Calculated properties

The point defect Br_P in wurtzite gallium monophosphide (1 in every 18 substituted) was studied in HSE06 (remark: doubtful: it includes the strain energy of another functional's geometry), where its substitutional energy equals 2.95 eV.